According to PBEsol ΔSCF on r²SCAN+rVV10 geometries, a Mg atom (bonded to 7 C, and to N of the surface) of intact adsorbed MgCp2 on clean (100) facet of the cubic polymorph of TaN (distorted structure) (surface coverage 0.65 nm⁻²) (remark: not checked against measurements; the thin slab distorts; the surface is metastable, as it has a lower form; partly dissociated, with a bond stretched by over 18%; the slab is probably too thin, so it may be 0.4 eV off) has a core-level Mg 2p3/2 binding-energy shift (relative to Mg bonded to 10 C in gaseous MgCp2, after adding the adsorbate-free surface's work function) of -1.83 eV.

According to r²SCAN ΔSCF on r²SCAN+rVV10 geometries, a surface Mg atom (bonded to 5 O, and to N of the adsorbate; 0.1 Å above the adsorbate-free surface's top heavy atom) beside intact adsorbed SiH3(NMe2) on bare MgO(100) (coverage 0.71 per nm²) (remark: its lab check passed, but had no case like this) has a core-level Mg 2p3/2 binding-energy shift (relative to the substrate's own line) of 0.63 eV, an initial-state part of the Mg 2p3/2 shift (relative to the substrate's own line) of 0.52 eV and a final-state (screening) part of the Mg 2p3/2 shift (relative to the substrate's own line) of 0.11 eV.